Computed values

monoclinic Co2Ni2GeSi3 (Pm, #6)
functional: MACE-MPA-0 (machine-learned potential)
formation enthalpy: -0.5 eV per atom

SnS, nanosheet
functional: HSE06@PBE
calculated band gap: 2.0 eV

tetragonal YCuF2Cl2 (P4mm, #99)
functional: PET-MAD-S 1.6 (machine-learned potential)
remark: doubtful: it includes the strain energy of another functional's geometry
formation enthalpy: -2.6 eV per atom

W2MoS3Se3, nanosheet, +1.2% uniaxial strain in its plane, at right angles to a shortest lattice vector
functional: Stillinger-Weber (force field)
strain energy per atom: 1.500 meV atom⁻¹
uniaxial membrane stress (negative in compression): 1.338 N/m

orthorhombic HfNb3O8 (Pmmm, #47), +0.8% biaxial strain in the (001) plane
functional: MACE-MPA-0 (machine-learned potential)
strain energy per atom: 2.001 meV atom⁻¹
average in-plane stress (tensile positive): 3.169 GPa

trigonal Te
functional: WC
remark: doubtful: the gap is so narrow that the bands may be crossed or inverted
calculated lowest direct bandgap: 0.164 eV
expt.: band gap = 0.33 eV (0 K)

Sn3Si7C2 (P3m1), at 6 GPa
functional: PBEsol
DOS within ~0.4 eV of E_F: 0.244 states/eV per atom

SnO (Cmce), started as Cmc21
functional: PBE+D3(BJ)
total-energy difference E − E_Cmce: 0.000 meV atom⁻¹

monoclinic HfZrSe4 (P21/m, #11)
functional: SevenNet-l3i5 (machine-learned potential)
bulk modulus K: 65 GPa

orthorhombic Gd2ReC2 (Pnma, #62)
functional: PBE+U
lattice constant a: 6.639 Å
cell parameter along the b axis: 5.209 Å
unit-cell parameter c: 10.00 Å

trigonal AlTa5C6 (P-3m1, #164)
functional: PET-OMat-S (machine-learned potential)
bulk modulus K: 290 GPa

tetragonal Zr2Ag (I4/mmm, #139), at 6 GPa
functional: WC
DOS within ~0.2 eV of E_F: 0.706 states/eV per atom
average Fermi velocity: 4.058 10⁵ m/s